PET-OMat-S+D3(BJ) (machine-learned potential) predicts that Li3SbSe4 in I-42m has a largest normal-mode wavenumber at the simulation cell's Brillouin-zone center of 385.3 cm-1.

HSE06 predicts that Zr5Ir in Cmmm has a formation energy of -0.24 eV atom⁻¹.

PBEsol gives Co2Pt8ZnCd in I4/mmm a DOS near EF (about ±0.4 eV) of 0.835 states/eV per atom, a spin polarization P close to the Fermi level of -26.15 % and a maximum spin magnetic moment on a single atom of 1.997 μ_B.

r2SCAN gives TiRu2NiAl2 in Cmmm (lattice parameters set to TiRu2RhAl2 values) a calculated band gap of 0.00 eV.

PBEsol predicts that K2InLiTeSe in I212121 has an average volume per atom of 30.8 Å³/atom.

HSE06 predicts that half-Heusler TiIrAs has a CBM effective mass of 0.32 m0.

r²SCAN+rVV10+SOC gives Sr3PbO4 in Amm2 ((100) biaxial strain, ε = +4.5%) an average volume per atom of 18.3 Å³/atom.

AM05 gives Mg5ZnS2Te4 in P3m1 ((0001) biaxial strain, ε = +2.4%) an average volume per atom of 30.4 Å³/atom.

HSE06 predicts that YZr2Al in P4/mmm has a formation energy of -0.16 eV atom⁻¹.

r²SCAN+rVV10 gives MoNAs in Cmc21 a formation energy of -0.14 eV atom⁻¹.

HSE06 gives LiCaBN2 in I-4m2 a CBM effective mass of 0.54 m0.

PBEsol predicts that Cd3Zn3S2Te4 in Cm ((001) biaxial strain, ε = +1%) has an elastic strain energy of 1.554 meV per atom and a ⟨σ∥⟩ (tension positive) of 0.888 GPa.

rSCAN predicts that BaCu2As2 in P4/mmm (lattice parameters set to BaPd2As2 values) has a calculated band gap of 0.00 eV.

OFR2 predicts that BaPt3Ni2 in P6/mmm has an average volume per atom of 17.1 Å³/atom.

r²SCAN+D3(BJ) gives BaIn2SnO6 in R3 a calculated Eg^dir of 1.879 eV.

r²SCAN+D3(BJ)-ATM gives YScO4 in Cm an average volume per atom of 11.6 Å³/atom.